Calculated properties

## interstitial hydrogen near the interface between SiO2 and Si(110), site in a-SiO2 at 5.2 Å from interface no. 2, bound to 1 O in the +1 state and to 1 Si in the -1 state
r²SCAN results
remark: one site in one model; a metastable level in HSE06; a lower state of another sort isn't counted; its depth differs with its charge; the same calculation in HSE06 missed its lab check
Et − Ev (0/-1), Si: 0.34 eV

## silicon dangling bond with one oxygen and two silicon neighbors close to the interface of a HfO2/SiO2 bilayer on Si(001) (model 2), 0.6 Å from the bottom SiO2/Si(001) interface (interface 4), on the Si side
HSE06 results
remark: one site in one model; this method failed its lab check
Et − Ev (+1/0), Si: 0.20 eV
Et − Ev (0/-1), Si: 1.13 eV